Computed values

Q: What does r²SCAN give for Be on Si's site next to interstitial O in 4H-SiC (P63mc) (in its lowest form at each charge) (remark: not checked against measurements)?
A: The ΔV_rel (q = -1, EF = EV) is 8.4 Å³, the relaxation volume ΔV_rel of the -1 charge state, Fermi energy at the conduction band edge is 8.0 Å³, the strain derivative of the defect formation energy, dE_f/dε, for biaxial tension in the (001) plane, q = -1, EF at the VBM is -176 meV/%, the dE_f/dε for uniaxial stress ∥ [100] (ε > 0 in tension, q = -1, EF = E_VBM, min. over orientations) is -106 meV/% and the maximum strain derivative of the defect formation energy over orientations, uniaxial tension along [100], charge state -1, Fermi level at the VBM is 1 meV/%.